Compound & Space group & Case & Theory & Remark & Result \\
\hline
α-quartz SiO2 & - & Tc replacing Si (Tc_Si), net charge +1, spin quantum number 1, approx. C2 local symmetry & DD-PBE0 on HSE06 geometries & - & combined contribution of all oxygen atoms to the net spin magnetisation 0.54 electrons; combined contribution of all silicon atoms to the net spin magnetisation 0.02 electrons; combined contribution of all technetium atoms to the net spin magnetisation 1.43 electrons \\
HfO2 & Pca21 & Ti on Hf's site next to a vacancy of O, charge -1, spin 1/2, on the O site with 4 Hf at a mean 2.18 Å, about C1 symmetry, nucleus: Hf with 6 O at 2.05 to 2.22 Å, 3.35 Å from the atom with the most spin, mean of 2 alike & r2SCAN on HSE06 geometries & hardly checked against measurements for such a metal; the electron may be partly the host's own; the isotropic part lacks core polarization & isotropic component of the ¹⁷⁷Hf hyperfine tensor -25.2 MHz; ¹⁷⁷Hf dipolar HFC A_dip (A∥ = A_iso + 2A_dip) -1.17 MHz \\
non-passivated (11-20) surface of 4H-SiC & - & O atom (in OH; bonded to H, and to Si of the surface) of reacted H2O (split into OH (on Si) and H (on C)), areal coverage of 0.93 per square nanometer & PBEsol ΔSCF on r2SCAN+rVV10 geometries & not checked against measurements; other products may be lower & O 1s BE shift from O with 2 bonded H neighbors in H2O vapor -3.32 eV \\